Computed values

Q: What does SOGGA give for Ba2HfNbSe6 in P4/mmm?
A: The electronic density of states near the Fermi level (within about 0.2 eV) is 0.320 states/eV per atom.

Q: What does DFT (r2SCAN) give for IrPtNi₃Al₅ in P4mm (+1.2% biaxial strain in the (001) plane)?
A: The electronic density of states near the Fermi level (within about 0.2 eV) is 0.334 states/eV per atom, the strain energy Es is 2.152 meV/atom and the average in-plane stress (σxx + σyy)/2 (tensile > 0) is 2.374 GPa.

Q: What does DFT (LDA) give for UAgAl in P6₃/mmc?
A: The electronic density of states near the Fermi level (within about 0.2 eV) is 1.575 states/eV per atom, the spin polarization near EF is 36.44 % and the highest spin magnetic moment among all atomic sites is 2.302 μB.

Q: What does DFT (r2SCAN) give for Cd₄Te₃S in Pm3̄m?
A: The electronic density of states near the Fermi level (within about 0.2 eV) is 0.379 states/eV per atom.